DFT results

| compound | symmetry | system | method | remark | lowest stable charge [e] |
|---|---|---|---|---|---|
| monoclinic Ga<sub>2</sub>O<sub>3</sub> | - | (S<sub>O</sub>–In<sub>Ga</sub>) defect complex | HSE06 hybrid DFT | shallow levels aren't counted | 0 |
| HfO2 | Pca21 | F on O's site next to a vacancy of Hf | HSE06 hybrid DFT | F_O–v_Hf(-5) may not be converged; F_O–v_Hf can rearrange into a lower defect; shallow levels aren't counted | -5 |
| alpha-Al<sub>2</sub>O<sub>3</sub> | R-3c, No. 167 | (Zn<sub>Al</sub>–Ga<sub>Al</sub>) defect complex | HSE06 hybrid DFT | some electrons of Ga_Al–Zn_Al(-3) may be the host's own; shallow levels aren't counted | -3 |
| α-quartz SiO2 | P3221 | Ge on Si's site next to Sn on Si's site | HSE06 hybrid DFT | the host may rearrange around Ge_Si–Sn_Si(-2); a lower state of Ge_Si–Sn_Si(-2) may be missing; shallow levels aren't counted | -2 |
| 4H-SiC | - | (F<sub>i</sub>–C<sub>Si</sub>) defect complex | HSE06 hybrid DFT | C_Si–F_i can rearrange into a lower defect; shallow levels aren't counted | -1 |
| hexagonal La2O3 | P-3m1 | Ge on La's site next to N on O's site | HSE06 hybrid DFT | some electrons of Ge_La–N_O(-4) may be the host's own; shallow levels aren't counted | -4 |
| HfZrO4 | Pc | Si on Hf's site next to a vacancy of Zr, an ordered alloy | HSE06 hybrid DFT | Si_Hf–v_Zr(-4) may not be converged; Si_Hf–v_Zr can rearrange into a lower defect; shallow levels aren't counted | -4 |
| monoclinic ZrO<sub>2</sub> | P2<sub>1</sub>/c, No. 14 | (Y<sub>Zr</sub>–Ga<sub>Zr</sub>) defect complex | HSE06 hybrid DFT | shallow levels aren't counted | -2 |